Calculated properties

Neutral V$_{Nb}$ (next to 8 Nb) in TiNb$_3$ [#225] (calculated in a cell of 32 atoms) was studied in r2SCAN, where its N(E) within ~0.4 eV of E$_F$ equals 1.298 states/eV per atom.
Ge$_{Ti}$ in NiAs-type TiSe (site fraction 1/18) was studied in PBEsol, where its N(E) within ~0.4 eV of E$_F$ equals 0.656 states/eV per atom.